DFT results

At the DFT (r2SCAN) level, W on Ti's site at the top of the slip by 1/3[-12-10] on (10-10) in Ti (space group P63/mmc) (remark: this method probably overstates the magnetism) shows a distance from W to its nearest atom (on the site nearest the fault plane) of 2.617 Å and a distance from W to its nearest atom (far from the fault) of 2.773 Å. At the DFT (r2SCAN) level, Si-site W at the Si-core Frank partial dislocation of vacancy character in SiC (space group P6₃mc, no. 186) (4H polytype, Burgers vector 1/4[0001], line along ⟨11-20⟩, fault plane (0001), lowest core structure found, one defect per 12.3 Å of line) shows a distance from W to its nearest atom (at the core, charge 0) of 1.92 Å, a Löwdin charge of W (at the core, charge 0) of 0.85 e, a distance of its best site from the core's centre (charge 0) of 1.3 Å and an excess Voronoi volume of its best site in the clean core (charge 0) of 12.9 %.